r²SCAN gives Au4Mn in I4/m a cell volume per atom of 17.0 A^3/atom. MACE-MPA-0 (machine-learned potential) predicts that AlInY in P63/mmc (remark: without LO-TO splitting) has a highest Γ-point phonon frequency of 264 cm-1. r²SCAN gives NOSc2 in R-3m a basal-plane ρλ of 10.05 10⁻¹⁶ Ω m² and a c-axis resistivity–mean free path product of 13.34 10⁻¹⁶ Ω m². PET-OMat-S (machine-learned potential) gives CSc8Si5 in I-4 a cell volume per atom of 18.7 A^3/atom.